DFT results

Bi$_3$Ga$_5$O$_{12}$ (Ia$\bar{3}$d) | derived from the study of a defect (r²SCAN, against HSE06's band edges), and from the study of self-trapping (r²SCAN, with the carrier's self-interaction removed) | ΔE for replacing h⁺ with H⁺: -0.96 eV
Pb3O4 (P42/mbc), interstitial H | derived from the study of a defect (r²SCAN, against HSE06's band edges), and from the study of self-trapping (r²SCAN, with the carrier's self-interaction removed) | ΔE for replacing h⁺ with H⁺: -1.11 eV
MgSc$_2$O$_4$ (Fd$\bar{3}$m), hydrogen interstitial | derived from the study of a defect (r²SCAN, against HSE06's band edges), and from the study of self-trapping (r²SCAN, with the carrier's self-interaction removed) | ΔE for replacing h⁺ with H⁺: -1.29 eV
Cs$_2$LiNbO$_4$ (Cmc2$_1$) | derived from the study of a defect (r²SCAN, against HSE06's band edges), and from the study of self-trapping (r²SCAN, with the carrier's self-interaction removed) | ΔE for replacing h⁺ with H⁺: -1.40 eV
SiP$_2$O$_7$ (P6$_3$/m), hydrogen interstitial | derived from the study of a defect (r²SCAN, against HSE06's band edges), and from the study of self-trapping (r²SCAN, with the carrier's self-interaction removed) | ΔE for replacing h⁺ with H⁺: -1.13 eV
KSr$_4$(BO$_3$)$_3$ (Ama2), hydrogen interstitial | derived from the study of a defect (r²SCAN, against HSE06's band edges), and from the study of self-trapping (r²SCAN, with the carrier's self-interaction removed) | ΔE for replacing h⁺ with H⁺: -0.82 eV